Calculated properties

## orthorhombic AlMgS₄V (Imma, orthorhombic)
DFT (r2SCAN) results
hydrostatic pressure coefficient of the energy gap: -29.8 meV/GPa
calculated change in band gap per unit volumetric strain: 2.55 eV
calculated direct band gap deformation potential ∂E_g,dir/∂ln V: 2.46 eV
d(log moment)/d(log volume): 0.22
bulk modulus: 85.5 GPa

## α-BaCu₂Se₂
DFT (r2SCAN) results
hydrostatic pressure coefficient of the energy gap: 41.6 meV/GPa
calculated change in band gap per unit volumetric strain: -2.62 eV
calculated direct band gap deformation potential ∂E_g,dir/∂ln V: -2.62 eV
bulk modulus: 63.0 GPa